Calculated properties

SG4 predicts that Cl substituting for S (next to 4 Ba and 2 La) in Ba5La3S8 in R-3m (1 in 16) has a density of states within about 0.4 eV of the Fermi level of 0.406 states/eV per atom.
r2SCAN+rVV10 gives the neutral Pd vacancy in Sr2PdAl in R3m, #160 (supercell size: 28 atoms) a density of states within about 0.4 eV of the Fermi level of 0.832 states/eV per atom.
optPBE-vdW gives a substitutional Ag impurity at the Rh site (11-fold site) in ScRh6P4 in P-6, #174 (1 of 18 replaced) a density of states within about 0.4 eV of the Fermi level of 0.449 states/eV per atom.
r²SCAN predicts that neutral Zn on the Zr site in Zr2Zn3Al3 in Pmmm, #47 (supercell size: 32 atoms) has a density of states within about 0.4 eV of the Fermi level of 0.313 states/eV per atom.
PBEsol predicts that La6Sn2NO in Fm-3m has a density of states within about 0.4 eV of the Fermi level of 0.761 states/eV per atom.
HSE06 predicts that a substitutional Cd impurity at the Ga site (site 1 of 3) in Ca2Au3InGa4 in P-4m2, #115 (with 25% cadmium) has a density of states within about 0.4 eV of the Fermi level of 0.357 states/eV per atom.
HISS gives LaRhGa in P4/nmm a density of states within about 0.4 eV of the Fermi level of 0.554 states/eV per atom.
vdW-DF-cx predicts that In3S4 in Fd-3m has a density of states within about 0.4 eV of the Fermi level of 0.335 states/eV per atom.
LDA gives Zr6CoSn2 in P-62m, #189 a density of states within about 0.4 eV of the Fermi level of 1.086 states/eV per atom.
vdW-DF2 gives a substitutional La impurity at the Yb site in YbHg2 in P6/mmm, #191 (1 of 12 replaced) a density of states within about 0.4 eV of the Fermi level of 0.591 states/eV per atom.
LDA gives D022 TaAl3 a density of states within about 0.4 eV of the Fermi level of 0.186 states/eV per atom.
r2SCAN+D3(BJ) gives the neutral Pt vacancy (site 1 of 5) in Sc3TaPt12 in P4/mmm, #123 (supercell size: 32 atoms) a density of states within about 0.4 eV of the Fermi level of 0.423 states/eV per atom.
r²SCAN gives a neutral Y vacancy in Y2Pt3PdGa4 in P-4m2 (30-atom cell) a density of states within about 0.4 eV of the Fermi level of 0.531 states/eV per atom.
HSE06 predicts that Y6As2PS3 in P-1, #2 has a density of states within about 0.4 eV of the Fermi level of 0.262 states/eV per atom.
N12 gives Hf2Zr2Al3 in Cmmm a density of states within about 0.4 eV of the Fermi level of 0.575 states/eV per atom.
r²SCAN predicts that a neutral Ti-on-Te antisite (next to 3 Hf) in a sheet of Hf2TiSe2Te4 (27-atom cell) has a density of states within about 0.4 eV of the Fermi level of 0.531 states/eV per atom.
r²SCAN gives a substitutional I impurity at the Te site (site 1 of 3) in a sheet of Ta2Te3 (1 of 18 replaced) a density of states within about 0.4 eV of the Fermi level of 0.302 states/eV per atom.
PBEsol predicts that Au substituting for Mg in MgLa2MoO6 in C2/m (1 in 4) has a density of states within about 0.4 eV of the Fermi level of 0.337 states/eV per atom, a spin polarisation near the Fermi level of 85.63 %, a net spin moment of the cell of 7 μB and a largest spin moment on one atom of 0.911 μB.
PBEsol predicts that a substitutional Si impurity at the Ga site (14-fold site) in ScCoGa3 in Pm-3m, #221 (1 of 18 replaced) has a density of states within about 0.4 eV of the Fermi level of 0.464 states/eV per atom.
PBEsol gives a substitutional Fe impurity at the Ru site (site 5 of 7) in Ru7Co5 in P3m1, #156 (with 14.3% iron) (remark: not the ground state; doubtful) a density of states within about 0.4 eV of the Fermi level of 1.126 states/eV per atom, a spin polarisation near the Fermi level of -8.11 %, a net spin moment of the cell of 5.457 μB and a largest spin moment on one atom of 1.430 μB.
rVV10 gives a neutral Zr interstitial in Zr2Br5Cl in Amm2 (32-atom cell) a density of states within about 0.4 eV of the Fermi level of 0.571 states/eV per atom.
HISS gives a substitutional Si impurity at the Ge site in PuGe3 in Pm-3m, #221 (with 8.33% silicon) (remark: not the ground state; doubtful: the cells may be in different spin or electronic states, so their differences needn't come from the stated change) a density of states within about 0.4 eV of the Fermi level of 0.425 states/eV per atom, a spin polarisation near the Fermi level of 10.32 %, a net spin moment of the cell of 19.91 μB and a largest spin moment on one atom of 4.718 μB.
rVV10 gives the neutral I vacancy in HfTiI6 in P-31m, #162 (supercell size: 24 atoms) a density of states within about 0.4 eV of the Fermi level of 0.466 states/eV per atom, a spin polarisation near the Fermi level of 58.74 %, a net spin moment of the cell of 3 μB and a largest spin moment on one atom of 1.085 μB.
LDA predicts that TaWMoSe6 in Cm has a density of states within about 0.4 eV of the Fermi level of 0.379 states/eV per atom.